Simulation summary

Crystal	Space group	Functional	Remark	Surface energy γ [J/m2]
Ag2CuGe2Si3P6 (211) surface	I-42m	r²SCAN	may be polar	1.03
CeLaSrN3 (10-12) surface	P3m1	r²SCAN	-	0.68